Simulation summary

Within SevenNet-0 (machine-learned potential), CrRbSe2 (C2/c) is found to have an enthalpy of formation of -0.84 eV/atom.